Computed values

Task: estimate the r²SCANh result for MgInCrO4 (space group Imma).
Answer: magnetic moment 0.0 μB/atom

Q: What does r²SCAN+rVV10 give for Ni3Te4 (space group C2/m)?
A: The magnetic moment is 0.0 μB/atom.

Task: estimate the r2SCAN result for Pb15Zr16WO48 (space group P1).
Answer: magnetic moment 0.0 μB/atom

Q: What does optB86b-vdW give for HgAu2Se2 (space group C2/m)?
A: The magnetic moment is 0.0 μB/atom.

Q: What does r2SCAN give for Mg14AgIn (space group P4/mmm)?
A: The magnetic moment is 0.0 μB/atom.

Q: What does r2SCAN give for TbNbRu2 (space group P4/mmm) (remark: 4f moments left out)?
A: The magnetic moment is 0.0 μB/atom.

Task: estimate the r²SCAN+rVV10 result for MnGe7As8Te20 (space group P1) (remark: the magnetic order is undecided).
Answer: magnetic moment 0.1 μB/atom

Q: What does r²SCANh give for Ca7Pd8GeTe8O48 (space group P3)?
A: The magnetic moment is 0.0 μB/atom.